DFT results

revTPSS gives CrVCN [Cm] (remark: not the ground state; doubtful: it includes the strain energy of another functional's geometry) a heat of formation of -0.47 eV per atom.